compound; system; functional; shortest bond length from Ge to Cl [Å]; longest bond length from Ge to Cl [Å]; bond length from Ge to water [Å]
aqueous [GeCl5(H2O)]⁻; octahedral, singlet; B3LYP-D4/C-PCM with no outer waters; 2.266; 2.317; 2.209